DFT results

| Formula | Space group | System | Method | Remark | Result |
|---|---|---|---|---|---|
| HfCoSi | Pnma | W_Hf, 1 out of 8 | MS-PBEl | - | density of states within about 0.4 eV of the Fermi level 0.586 states/eV per atom |
| LaRuIn₅ | P4/mmm | neutral La_In (11-fold site), simulation box of 28 atoms | r²SCAN+SOC | - | density of states within about 0.4 eV of the Fermi level 0.433 states/eV per atom |
| GdCo₄B | P6/mmm | neutral v_Co (6-fold site), simulation box of 36 atoms | PBEsol | - | density of states within about 0.4 eV of the Fermi level 1.186 states/eV per atom; spin polarisation near the Fermi level -42.26 %; largest spin moment on one atom 6.883 μB |
| ZrPdZn₁₁ | P1̄ | neutral v_Zn (next to 10 Zn), simulation box of 26 atoms | r2SCAN | - | density of states within about 0.4 eV of the Fermi level 0.344 states/eV per atom |
| Ba₂Ir₃O₈ | C2/m | neutral v_Ba, simulation box of 26 atoms | r2SCAN | doubtful: the average over energy may be far from the value at the Fermi level itself, and can even change the other way | density of states within about 0.4 eV of the Fermi level 0.455 states/eV per atom |
| Fe2P-type Pt₂Ge | P6̄2m | - | PBEsol | - | density of states within about 0.4 eV of the Fermi level 0.247 states/eV per atom |
| Sr3MgAl8 | R3m | - | PBEsol | doubtful | density of states within about 0.4 eV of the Fermi level 0.551 states/eV per atom |
| Mg₄Cd₂Y₃Ag₃ | Imm2 | - | r2SCAN | - | density of states within about 0.4 eV of the Fermi level 0.439 states/eV per atom; shear modulus (Hill average) 27.75 GPa; Young's modulus (Hill average) 72.16 GPa; energy of mixing from Mg2YAg and Cd2YAg in the F-43m structure 14.43 meV/atom; Poisson's ratio (Hill average) 0.300; longitudinal speed of sound in a polycrystal 4.086 km/s |